LAK on r2SCAN geometries predicts that an O atom (bonded to 1 Ga and 2 Zn; 2.87 Å from the defect) at interstitial H (charge -1; as a hydroxyl; nearest metals Ga at 2.4 Å, In at 2.6 Å, Ga at 2.7 Å, Ga at 2.9 Å and Zn at 3.1 Å) in non-crystalline InGaZnO$_{4}$ formed by cooling at 3 kelvin per picosecond (remark: such values missed their lab check; a learned potential made the glass; metals trap two of the electrons, and in HSE06 such forms are almost never as stable as charge +1) has a C_Q(¹⁷O) of 3.79 MHz.